Calculated properties

* single Ru adatom on the Mo(110) surface whose outermost layer is one-quarter Mn: transition-state theory on RPBE with PBEsol's prefactor (remark: not checked against measurements; the added element's arrangement is assumed) hopping rate per path in the easiest direction at 25 °C 22 s⁻¹, hopping rate per path in the easiest direction at 100 °C 3600 s⁻¹, hopping rate per path in the easiest direction at 250 °C 1.2e+06 s⁻¹, hopping rate per path in the easiest direction at 400 °C 2.9e+07 s⁻¹
* adsorbed Cu monomer on Ru(0001) stretched biaxially by 1.5%: transition-state theory on r2SCAN+rVV10 (remark: not checked against measurements; only a scale, as the barrier is under 3 kT) hopping rate per path in the easiest direction at 400 °C 2e+11 s⁻¹
* Mo_1 on Nb(110): transition-state theory on r2SCAN+rVV10 (remark: this method missed its lab check on barriers) hopping rate per path in the easiest direction at 25 °C 99000 s⁻¹, hopping rate per path in the easiest direction at 100 °C 2.9e+06 s⁻¹, hopping rate per path in the easiest direction at 250 °C 1.3e+08 s⁻¹, hopping rate per path in the easiest direction at 400 °C 1.1e+09 s⁻¹
* Ru monomer on bare GaAs(110): transition-state theory on HSE06//r2SCAN+rVV10 with r2SCAN+rVV10's prefactor (remark: the same calculation in r2SCAN+rVV10 missed its lab check on barriers; it lies within the top layers, so is no ordinary adatom; functionals disagree on its spin) hopping rate per path in the easiest direction at 25 °C 0.0040 s⁻¹, hopping rate per path in the easiest direction at 100 °C 3.7 s⁻¹, hopping rate per path in the easiest direction at 250 °C 9000 s⁻¹, hopping rate per path in the easiest direction at 400 °C 680000 s⁻¹